Q: What does r²SCAN+rVV10 give for Cs2HgSiTe4 (space group I-42m)?
A: The mean atomic volume is 37.6 A^3/atom.

Task: estimate the r²SCAN result for BiV2SbO8 (space group C2).
Answer: mean atomic volume 12.9 A^3/atom